First-principles data

Task: estimate the DFT (r2SCAN) result for CuHf2S4 (space group Fd-3m).
Answer: crystal density 6.63 g/cc, atomisation energy per atom 5.58 eV atom⁻¹ and electronic density of states at the Fermi level N(EF) 0.353 per eV per atom

Q: What does DFT (r2SCAN) give for a (100)-oriented surface of orthorhombic HfW2N4 (space group Pnnm)?
A: The surface energy is 2.32 J m⁻².